Simulation summary

## InGaZnO4 (amorphous, quench rate = 270 K/ps), O atom (bonded to 3 In and 1 Ga; 3.03 Å from the defect) at an O vacancy holding one H (charge -1; as H on metal; the missing O was bonded to 2 In and 1 Ga; nearest metals Zn at 1.7 Å, In at 2.0 Å, In at 2.5 Å, Zn at 3.0 Å and Ga at 3.5 Å)
LAK on r2SCAN geometries results
remark: such values missed their lab check; a learned potential made the glass; it may ionize in a larger cell; metals trap two of the electrons, and in HSE06 such forms are almost never as stable as charge +1
nuclear quadrupole coupling constant C_Q of ¹⁷O: -2.31 MHz